Relaxed structures from a DFT study of Mg on In's site next to N on O's site in In2O3 (Ia-3)

They can include metastable forms, forms that only their symmetry keeps from distorting, and reference structures, such as a clean host or a free molecule. Many lattices were held, and may come from another functional. Learned potentials proposed many of the starting structures, and made any amorphous part.

A supercell with the defect (31 In, 1 Mg, 1 N and 47 O atoms, charge +1, net moment 1 μB), relaxed in r2SCAN:
80
Lattice="0 10.157 0 0 0 -10.157 -10.157 0 0" pbc="T T T"
In -10.13 0.007 -10.152
In -0.02 5.064 -10.152
In -5.033 0.074 -10.138
In -2.497 2.221 -10.122
In -5.08 5.109 -10.14
In -7.702 7.906 -10.09
O -6.494 1.354 -9.156
O -3.657 3.753 -9.175
O -8.759 6.377 -9.172
O -1.437 8.827 -9.213
O -6.074 8.757 -8.962
O -0.968 1.413 -8.805
O -9.202 3.641 -8.814
O -4.125 6.526 -8.829
O -3.738 0.993 -8.683
O -6.428 4.118 -8.733
O -1.365 6.049 -8.738
O -8.842 9.165 -8.694
In -0.041 7.599 -7.95
In -5.088 2.551 -7.93
In -7.29 0.006 -7.626
In -2.193 0.001 -7.603
In -7.975 5.071 -7.612
In -2.891 5.076 -7.612
In -0.032 2.549 -7.275
In -5.089 7.608 -7.303
O -8.832 0.981 -6.532
O -1.36 4.106 -6.492
O -6.427 6.033 -6.504
O -3.751 9.165 -6.526
O -4.119 3.631 -6.402
O -9.205 6.506 -6.419
O -0.972 8.737 -6.421
O -6.074 1.411 -6.315
O -8.757 3.764 -6.056
O -3.659 6.403 -6.057
O -6.511 8.791 -6.127
O -1.418 1.329 -6.017
In -7.681 2.237 -5.131
In -2.543 2.865 -5.06
In -5.082 5.044 -5.09
In -0.015 5.084 -5.077
In -7.639 7.285 -5.087
In -2.502 7.931 -5.102
In -10.123 10.146 -5.073
In -5.072 10.081 -5.074
O -3.689 1.324 -4.097
O -6.49 3.615 -4.076
O -1.41 6.411 -4.098
O -8.713 8.829 -4.092
O -6.043 6.454 -3.765
O -4.023 8.673 -3.764
O -9.051 1.41 -3.733
O -0.947 3.625 -3.735
O -8.803 6.034 -3.661
O -3.731 4.108 -3.64
O -1.302 9.191 -3.64
N -6.114 0.54 -3.125
In -10.112 7.622 -2.873
In -5.039 2.56 -2.797
In -2.854 0.003 -2.543
In -7.276 5.081 -2.546
In -2.166 5.07 -2.538
Mg -8.256 10.147 -2.527
In -5 7.561 -2.284
In -10.11 2.527 -2.201
O -6.221 9.769 -2.107
O -1.306 0.956 -1.431
O -8.803 4.127 -1.418
O -3.716 6.034 -1.421
O -4.026 1.46 -1.285
O -6.043 3.731 -1.317
O -0.952 6.53 -1.336
O -9.058 8.738 -1.331
O -8.718 1.323 -0.976
O -1.406 3.735 -0.975
O -6.478 6.59 -1.026
O -3.754 8.821 -0.989
In -7.636 2.876 -0.003
In -2.547 7.289 -0.011

A supercell with the defect (31 In, 1 Mg, 1 N and 47 O atoms, charge +1, net moment 1 μB), relaxed in HSE06:
80
Lattice="0 10.157 0 0 0 -10.157 -10.157 0 0" pbc="T T T"
In -0.017 5.064 -10.153
In -10.134 0.008 -10.15
In -5.023 0.08 -10.127
In -2.496 2.226 -10.123
In -5.077 5.109 -10.137
In -7.707 7.902 -10.086
O -6.491 1.355 -9.153
O -3.654 3.757 -9.166
O -8.76 6.376 -9.165
O -1.442 8.828 -9.207
O -6.085 8.766 -8.965
O -0.978 1.413 -8.808
O -9.194 3.642 -8.816
O -4.122 6.53 -8.829
O -3.739 1.002 -8.675
O -6.425 4.112 -8.734
O -1.362 6.054 -8.739
O -8.846 9.161 -8.693
In -5.088 2.553 -7.925
In -0.042 7.599 -7.946
In -7.292 0.005 -7.625
In -2.196 0 -7.601
In -7.971 5.07 -7.612
In -2.885 5.076 -7.611
In -0.031 2.547 -7.281
In -5.089 7.607 -7.301
O -8.834 0.985 -6.534
O -1.358 4.097 -6.492
O -6.424 6.038 -6.503
O -3.753 9.159 -6.524
O -4.112 3.629 -6.399
O -9.198 6.503 -6.419
O -0.983 8.733 -6.419
O -6.083 1.408 -6.314
O -8.76 3.764 -6.065
O -3.657 6.399 -6.064
O -6.508 8.791 -6.127
O -1.414 1.327 -6.027
In -7.688 2.24 -5.133
In -2.538 2.86 -5.059
In -5.079 5.04 -5.091
In -0.014 5.082 -5.078
In -7.638 7.284 -5.087
In -2.504 7.926 -5.098
In -10.127 10.142 -5.077
In -5.066 10.084 -5.075
O -3.673 1.321 -4.09
O -6.49 3.609 -4.076
O -1.408 6.406 -4.095
O -8.725 8.82 -4.095
O -6.046 6.442 -3.763
O -4.023 8.666 -3.765
O -9.058 1.409 -3.743
O -0.95 3.624 -3.735
O -8.802 6.037 -3.664
O -3.73 4.101 -3.638
O -1.304 9.182 -3.638
N -6.091 0.553 -3.133
In -10.115 7.618 -2.874
In -5.036 2.56 -2.794
In -2.853 0.003 -2.544
In -7.277 5.078 -2.548
In -2.164 5.066 -2.538
Mg -8.273 10.145 -2.529
In -4.99 7.547 -2.287
In -10.112 2.526 -2.202
O -6.232 9.808 -2.127
O -1.307 0.959 -1.432
O -8.801 4.122 -1.418
O -3.711 6.037 -1.417
O -4.023 1.465 -1.277
O -6.046 3.74 -1.319
O -0.957 6.527 -1.336
O -9.063 8.733 -1.323
O -8.731 1.33 -0.975
O -1.401 3.737 -0.978
O -6.471 6.6 -1.028
O -3.763 8.823 -0.996
In -7.634 2.875 -0.004
In -2.546 7.291 -0.01

A supercell with the defect (31 In, 1 Mg, 1 N and 47 O atoms, charge +1, net moment 1 μB), relaxed in PBEsol:
80
Lattice="0 10.157 0 0 0 -10.157 -10.157 0 0" pbc="T T T"
In -10.127 0.007 -10.153
In -0.02 5.064 -10.153
In -5.027 0.074 -10.132
In -2.495 2.221 -10.12
In -5.082 5.108 -10.138
In -7.702 7.904 -10.088
O -6.491 1.354 -9.158
O -3.66 3.753 -9.172
O -8.764 6.378 -9.167
O -1.436 8.828 -9.211
O -6.078 8.76 -8.959
O -0.969 1.409 -8.805
O -9.2 3.642 -8.815
O -4.123 6.527 -8.827
O -3.737 0.998 -8.679
O -6.43 4.115 -8.735
O -1.366 6.05 -8.741
O -8.842 9.165 -8.695
In -0.042 7.6 -7.951
In -5.089 2.553 -7.93
In -7.288 0.007 -7.627
In -2.194 0 -7.601
In -7.977 5.069 -7.611
In -2.892 5.077 -7.611
In -0.033 2.549 -7.275
In -5.091 7.608 -7.3
O -8.833 0.982 -6.534
O -1.363 4.103 -6.49
O -6.429 6.035 -6.501
O -3.753 9.164 -6.52
O -4.115 3.633 -6.402
O -9.205 6.503 -6.421
O -0.976 8.739 -6.422
O -6.078 1.411 -6.32
O -8.763 3.762 -6.06
O -3.664 6.404 -6.058
O -6.511 8.791 -6.126
O -1.416 1.33 -6.021
In -7.683 2.236 -5.132
In -2.543 2.866 -5.059
In -5.084 5.042 -5.089
In -0.017 5.084 -5.077
In -7.64 7.283 -5.089
In -2.503 7.932 -5.101
In -10.124 10.145 -5.076
In -5.076 10.083 -5.068
O -3.68 1.322 -4.094
O -6.492 3.617 -4.079
O -1.409 6.412 -4.095
O -8.714 8.827 -4.093
O -6.047 6.451 -3.763
O -4.018 8.673 -3.76
O -9.06 1.412 -3.741
O -0.951 3.628 -3.734
O -8.804 6.036 -3.665
O -3.735 4.103 -3.639
O -1.301 9.188 -3.64
N -6.109 0.549 -3.132
In -10.112 7.621 -2.874
In -5.043 2.552 -2.799
In -2.852 0.003 -2.542
In -7.276 5.08 -2.547
In -2.166 5.068 -2.539
Mg -8.253 10.153 -2.537
In -4.993 7.553 -2.283
In -10.111 2.529 -2.201
O -6.197 9.787 -2.122
O -1.303 0.958 -1.429
O -8.804 4.126 -1.417
O -3.713 6.033 -1.417
O -4.019 1.459 -1.283
O -6.047 3.732 -1.32
O -0.954 6.527 -1.337
O -9.052 8.74 -1.333
O -8.716 1.325 -0.983
O -1.403 3.734 -0.978
O -6.473 6.589 -1.024
O -3.754 8.819 -0.99
In -7.636 2.878 -0.004
In -2.545 7.288 -0.01

A supercell with the defect (31 In, 1 Mg, 1 N and 47 O atoms, charge +1, net moment 1 μB), relaxed in RPBE:
80
Lattice="0 10.157 0 0 0 -10.157 -10.157 0 0" pbc="T T T"
In -0.02 5.064 -10.153
In -5.034 0.075 -10.139
In -2.493 2.22 -10.118
In -5.083 5.11 -10.14
In -7.695 7.913 -10.093
O -6.503 1.349 -9.163
O -3.651 3.758 -9.178
O -8.747 6.373 -9.176
O -1.444 8.836 -9.22
O -6.066 8.749 -8.963
O -0.96 1.417 -8.809
O -9.204 3.631 -8.82
O -4.125 6.538 -8.834
O -3.742 0.993 -8.672
O -6.424 4.118 -8.726
O -1.36 6.046 -8.732
O -8.844 9.17 -8.687
In -0.04 7.599 -7.957
In -5.09 2.552 -7.931
In -7.286 0.009 -7.628
In -2.191 -0.001 -7.603
In -7.977 5.069 -7.611
In -2.895 5.078 -7.612
In -0.032 2.55 -7.27
In -5.091 7.611 -7.301
O -8.837 0.978 -6.541
O -1.358 4.108 -6.5
O -6.422 6.033 -6.512
O -3.757 9.17 -6.531
O -4.12 3.623 -6.397
O -9.208 6.513 -6.416
O -0.966 8.731 -6.418
O -6.069 1.42 -6.313
O -8.748 3.766 -6.05
O -3.654 6.4 -6.053
O -6.522 8.797 -6.123
O -1.427 1.323 -6.011
In -7.678 2.227 -5.125
In -2.546 2.866 -5.058
In -5.085 5.043 -5.089
In -0.017 5.084 -5.077
In -7.641 7.285 -5.087
In -2.501 7.933 -5.104
In -10.119 10.144 -5.072
In -5.083 10.079 -5.065
O -3.685 1.317 -4.099
O -6.5 3.623 -4.078
O -1.418 6.409 -4.098
O -8.689 8.841 -4.088
O -6.045 6.467 -3.77
O -4.023 8.665 -3.766
O -9.058 1.414 -3.735
O -0.946 3.614 -3.742
O -8.81 6.032 -3.654
O -3.741 4.107 -3.629
O -1.295 9.192 -3.63
N -6.137 0.542 -3.127
In -10.107 7.624 -2.873
In -5.05 2.55 -2.803
In -2.854 0.003 -2.542
In -7.274 5.082 -2.545
In -2.165 5.069 -2.539
Mg -8.25 10.153 -2.536
In -5.003 7.562 -2.279
In -10.108 2.526 -2.201
O -6.215 9.766 -2.104
O -1.298 0.955 -1.439
O -8.811 4.131 -1.428
O -3.72 6.03 -1.429
O -4.025 1.471 -1.282
O -6.045 3.719 -1.314
O -0.947 6.541 -1.331
O -9.049 8.739 -1.337
O -8.692 1.312 -0.987
O -1.413 3.738 -0.976
O -6.482 6.581 -1.024
O -3.746 8.825 -0.987
In -10.122 0.008 0
In -7.637 2.877 -0.007
In -2.545 7.289 -0.013
